C20H18N2O6 (space group P-1) | r2SCAN+rVV10 | electron effective mass at 14° from the a axis: 1.4 m₀ | electron effective mass at 19° from the b axis: 2.6 m₀ | electron effective mass in a direction tilted 6 degrees from the perpendicular to the ab plane: 15 m₀